Computed values

compound	system	method	remark	Bader charge of the reacting O atom at the transition state [e]	Bader charge of the reacting H atom at the transition state [e]	Bader charge of the reacting Ru atom at the transition state [e]	Bader charge of the reacting C atom at the transition state [e]
amorphous SiO₂ with 4.1 OH/nm²	reaction O-H* + Ru(tmm)(CO)3 → O-Ru(CO)3(tmm·H)* (Ru(tmm)(CO)3 = tricarbonyl(trimethylenemethane)ruthenium) at a full inhibitor layer of (dimethylamino)dimethyl(octyl)silane (bound by SiMe2(nOct)(NMe2) + H* → SiC10H23* + C2H7N; 2.8 per nm²), less one molecule per cell,, 1.45 nm² cell	r2SCAN+rVV10	one patch of a glass that a learned potential made; the reference layer relaxed to a lower form; the slab has a lower form	-1.53	0.18	0.98	-0.12